Simulation summary

Ru1 Si2 Ti2 (P4/mbm, no. 127) (uniaxial [100] strain of -1.6%) was studied in r²SCAN, where its computed band gap equals 0.00 eV.
Within GGA-PBEsol, Cu2 Ge1 S3 (Cm, no. 8) (chemically ordered, Imm2) is found to have a volume of 18.0 Å³ per atom.
Within r²SCAN, In5GaAs2Sb4 (Pm) is found to have a lattice constant a of 7.125 Å, a lattice constant b of 4.084 Å, a lattice constant c of 10.64 Å, a density of 6.870 g/cm³, a mean distance to the nearest neighbour of 2.878 Å and a β of the conventional cell of 90.29 °.
Hf1 S4 V1 (C2/m, no. 12) (at the lattice parameters of HfSnS<sub>4</sub>) was studied in TM, where its net magnetic moment equals 0.17 μB per atom.
Within r²SCAN, Ge7 Hf1 N8 O4 (Imm2, no. 44) is found to have a volume of 13.6 Å³ per atom.
Within r²SCAN, Br3 Cs3 Mo1 O3 (R3, no. 146) is found to have a formation energy of -2.02 eV per atom.
Ag2 Ir1 Mo2 Pt3 (Pmm2, no. 25) (uniaxial [001] strain of -3%) was studied in HSE, where its density of states within about 0.2 eV of the Fermi level equals 0.655 states/eV per atom, its energy relative to the unstrained cell equals 11.22 meV/atom and its uniaxial stress, positive in tension equals -8.135 GPa.
Al2 As1 Ga3 P4 (R3m, no. 160) ((0001)-plane biaxial strain: +1%) was studied in HSE, where its volume equals 21.2 Å³ per atom.